Calculated properties

Compound & Symmetry & System & Method & Remark & Result \\
\hline
MoCrC2 & P-3m1 & neutral Cr vacancy (site 2 of 2), 32-atom cell & DFT (r2SCAN) & - & average DOS within approximately ±0.4 eV of the Fermi level 0.515 states/eV per atom \\
Sc$_{3}$Bi$_{2}$Se & C2/m & V$_{Bi}^{0}$ defect (site 3 of 3), periodic cell with 36 atoms & GAM & - & average DOS within approximately ±0.4 eV of the Fermi level 0.520 states/eV per atom \\
Ti$_{4}$GaGe$_{7}$ & C2 & V$_{Ge}^{0}$ defect (site 2 of 5), periodic cell with 48 atoms & hybrid DFT (HSE06) & - & average DOS within approximately ±0.4 eV of the Fermi level 0.304 states/eV per atom \\
In$_{6}$ReO$_{12}$ & R$\bar{3}$ & V$_{O}^{0}$ defect (4-fold site), periodic cell with 38 atoms & DFT (PBEsol) & - & average DOS within approximately ±0.4 eV of the Fermi level 0.207 states/eV per atom; spin polarization near E$_{F}$ 40.59 %; total spin magnetic moment of the cell 1.98 μB; largest single-site spin moment (m$_{max}$) 0.454 μB \\
LaY4In5 & P4/mmm & - & r2SCAN+SOC & - & average DOS within approximately ±0.4 eV of the Fermi level 0.548 states/eV per atom \\
Cu3AlTe4 & I-42m & neutral Al vacancy, 32-atom cell & optB88-vdW & - & average DOS within approximately ±0.4 eV of the Fermi level 0.642 states/eV per atom \\
Zr$_{3}$PdNiCuAl$_{3}$ & P$\bar{6}$ & Zr$_{i}^{0}$ defect, periodic cell with 27 atoms & DFT (r2SCAN) & - & average DOS within approximately ±0.4 eV of the Fermi level 0.552 states/eV per atom \\
SrMg$_{3}$Ag$_{2}$ & P6/mmm & V$_{Sr}^{0}$ defect, periodic cell with 36 atoms & DFT (r2SCAN) & - & average DOS within approximately ±0.4 eV of the Fermi level 0.475 states/eV per atom \\
NdOs$_{4}$P$_{12}$ skutterudite & - & Ru$_{Os}$ defect, on 1 of 8 sublattice sites & hybrid DFT (HSE06) & - & average DOS within approximately ±0.4 eV of the Fermi level 0.223 states/eV per atom; spin polarization near E$_{F}$ -2.81 %; total spin magnetic moment of the cell 6.463 μB; largest single-site spin moment (m$_{max}$) 3.061 μB \\
WAl$_{3}$ & Pmm2 & Ta$_{W}$ defect, on 1 of 8 sublattice sites & hybrid DFT (HSE06) & - & average DOS within approximately ±0.4 eV of the Fermi level 0.252 states/eV per atom \\
Pt$_{2}$Si & P31m & Re$_{Pt}$ defect (4-fold site), on 1 of 18 sublattice sites & DFT (PBEsol) & - & average DOS within approximately ±0.4 eV of the Fermi level 0.324 states/eV per atom \\
Co$_{2}$NbGe$_{2}$ & I4/mmm & - & SCAN & - & average DOS within approximately ±0.4 eV of the Fermi level 0.585 states/eV per atom \\
La2Pt4Al3Sn & P-4m2 & - & DFT (LDA) & - & average DOS within approximately ±0.4 eV of the Fermi level 0.595 states/eV per atom \\
Pd3In & Fmmm & - & DFT (r2SCAN) & - & average DOS within approximately ±0.4 eV of the Fermi level 0.504 states/eV per atom; VRH shear modulus G 49.04 GPa; Hill-averaged Young's modulus 133.7 GPa; Hill-averaged Poisson ratio 0.363; longitudinal sound velocity v$_{l}$ (polycrystalline) 4.505 km s⁻¹; v$_{t}$ (polycrystal) 2.091 km s⁻¹ \\
Mg$_{4}$Ag$_{3}$In & P4/mmm & V$_{Ag}^{0}$ defect (site 2 of 3), periodic cell with 64 atoms & DFT (PBEsol) & - & average DOS within approximately ±0.4 eV of the Fermi level 0.283 states/eV per atom \\
ScGe$_{3}$ & Cmcm & N$_{i}^{0}$ defect, periodic cell with 32 atoms & HISS & - & average DOS within approximately ±0.4 eV of the Fermi level 0.248 states/eV per atom \\
LaPtSn & P31m & Sb$_{Sn}$ defect, on 1 of 9 sublattice sites & DFT (r2SCAN) & - & average DOS within approximately ±0.4 eV of the Fermi level 0.423 states/eV per atom \\
NbMo$_{3}$S$_{7}$Se & Pm & Mo$_{i}^{0}$ defect, periodic cell with 24 atoms & GFN1-xTB (tight binding) & doubtful: the cells may differ in a second way, such as a distortion that only some of them made, so their differences needn't come from the stated change & average DOS within approximately ±0.4 eV of the Fermi level 0.459 states/eV per atom \\
Au$_{4}$In$_{7}$Bi & P$\bar{4}$3m & Cd$_{In}$ defect (site 1 of 3), on 1 of 14 sublattice sites & vdW-DF2 & - & average DOS within approximately ±0.4 eV of the Fermi level 0.335 states/eV per atom \\
CaHgGe & P4/nmm & - & LAK & - & average DOS within approximately ±0.4 eV of the Fermi level 0.244 states/eV per atom \\
Pt$_{5}$Ag$_{3}$ & Cm & - & DFT (r2SCAN) & - & average DOS within approximately ±0.4 eV of the Fermi level 0.708 states/eV per atom \\
Mg$_{2}$La$_{3}$Ag & C2/m & Zr$_{La}$ defect (next to 4 Ag, 6 La and 4 Mg), on 1 of 12 sublattice sites & hybrid DFT (HSE06) & - & average DOS within approximately ±0.4 eV of the Fermi level 0.840 states/eV per atom \\
PdSi$_{2}$P$_{3}$ & Imm2 & S$_{P}$ defect (next to 2 Pd and 2 Si), on 1 of 15 sublattice sites & DFT (r2SCAN) & doubtful: the average over energy may be far from the value at the Fermi level itself, and can even change the other way & average DOS within approximately ±0.4 eV of the Fermi level 0.160 states/eV per atom \\
Zr5Zn & P4/mmm & - & mBEEF & - & average DOS within approximately ±0.4 eV of the Fermi level 1.165 states/eV per atom \\
Ta2MoZn & P4/mmm & neutral Ta-on-Zn antisite, 32-atom cell & DFT (PBEsol) & - & average DOS within approximately ±0.4 eV of the Fermi level 0.557 states/eV per atom \\
L12 AuCu$_{3}$ & Pm$\bar{3}$m & Al$_{Cu}$ defect, on 1 of 24 sublattice sites & r2SCAN+rVV10+SOC & doubtful & average DOS within approximately ±0.4 eV of the Fermi level 0.294 states/eV per atom \\
MgTi$_{3}$C & Pm$\bar{3}$m & Pb$_{Mg}$ defect, on 1 of 7 sublattice sites & HISS & - & average DOS within approximately ±0.4 eV of the Fermi level 0.408 states/eV per atom \\
ScZr$_{5}$N$_{6}$ & C2/m & - & HISS & - & average DOS within approximately ±0.4 eV of the Fermi level 0.229 states/eV per atom \\
FeSi & Pm$\bar{3}$m & Sn$_{Si}$ defect, on 1 of 16 sublattice sites & SG4 & - & average DOS within approximately ±0.4 eV of the Fermi level 0.535 states/eV per atom \\
LaPdZn$_{11}$ & P$\bar{1}$ & - & DFT (PBEsol) & - & average DOS within approximately ±0.4 eV of the Fermi level 0.334 states/eV per atom \\
NiSi & Pmmn & Fe substituting for Ni, 1 in 16 & DFT (PBEsol) & - & average DOS within approximately ±0.4 eV of the Fermi level 0.262 states/eV per atom \\
Ca$_{2}$YAu$_{2}$AgIn$_{3}$ & Cm & Cd$_{Ca}$ defect, on 1 of 6 sublattice sites & DFT (PBEsol) & - & average DOS within approximately ±0.4 eV of the Fermi level 0.472 states/eV per atom \\